Within DFT-HSE06, the molybdenum interstitial in monoclinic HfO$_{2}$ (P2$_{1}$/c) (net magnetization 1 μB (q = +5), 2 μB (q = +4)) (remark: the spin is unsure; an unsure charge correction) is found to have a generalised configuration coordinate offset ΔQ between the +5 and +4 charge states of 1.98 amu^½ Å and a largest atom displacement on changing charge state, +5/+4 of 0.10 Å.

The complex formed by a vacancy on the silicon sublattice and a substitutional fluorine impurity at the carbon site in 4H-SiC (P6$_{3}$mc) (hexagonal (h) C site and quasicubic (k) Si site, spin moment 0 μB (q = -1) and 1 μB (q = -2), metastable at q = -2) was studied in HISS, where its generalised configuration coordinate offset ΔQ between the -1 and -2 charge states equals 1.78 amu^½ Å and its largest atom displacement on changing charge state, -1/-2 equals 0.35 Å.

Within DFT-HSE06, a substitutional iridium impurity at the silicon site in beta-Si$_{3}$N$_{4}$ (net magnetization 1 μB (q = -4), 0 μB (q = -5)) (remark: an unsure charge correction) is found to have a generalised configuration coordinate offset ΔQ between the -4 and -5 charge states of 1.87 amu^½ Å and a largest atom displacement on changing charge state, -4/-5 of 0.13 Å.

Cu on Ga's site in wurtzite GaN (P63mc) (net spin 3 μB at charge +1 and 2 μB at charge 0) was studied in HISS, where its generalised configuration coordinate offset ΔQ between the +1 and 0 charge states equals 2.47 amu^½ Å and its largest atom displacement on changing charge state, +1/0 equals 0.25 Å.

A substitutional selenium impurity at the oxygen site in alpha-quartz SiO$_{2}$ (P3$_{2}$21) (total magnetization (μB): 2 for q = +2, 1 for q = +1, metastable minimum for q = +2) was studied in DFT-r2SCAN, where its generalised configuration coordinate offset ΔQ between the +2 and +1 charge states equals 8.48 amu^½ Å and its largest atom displacement on changing charge state, +2/+1 equals 1.13 Å.

Rhodium at a substitutional site in diamond cubic Si (net magnetization 0 μB (q = +1), 1 μB (q = 0)) was studied in DD-r²SCAN, where its generalised configuration coordinate offset ΔQ between the +1 and 0 charge states equals 2.25 amu^½ Å and its largest atom displacement on changing charge state, +1/0 equals 0.14 Å.